DFT results

compound & symmetry & system & functional & result \\
\hline
Hf3Al3C5 & P6_3/mmc & - & r2SCAN+SOC & ΔEf -0.8 eV/atom \\
WMoS4 & - & two-dimensional crystal, biaxially strained in plane by +1% & DFT-HSE06 & conduction band minimum below the vacuum level 4.2 eV \\